Cu2La6C (P21/c, monoclinic) / r2SCAN / cell volume per atom: 28.8 Å3/atom
AgPd5Se8 (F-43m) / r2SCAN / cell volume per atom: 21.6 Å3/atom
Pt5Ti4Sc (P4/mmm, tetragonal) / r2SCAN / cell volume per atom: 15.7 Å3/atom
In2AuS (R-3m, rhombohedral) / r2SCAN / cell volume per atom: 21.9 Å3/atom